DFT results

Compound  Symmetry  System  Theory  E_exf (HSE06, no dispersion) [meV Å⁻²]
Al2CS  R-3m, #166  scheme: MBD-FI, parts: layers  HSE06 without dispersion (on r2SCAN+rVV10's structures)  -2.4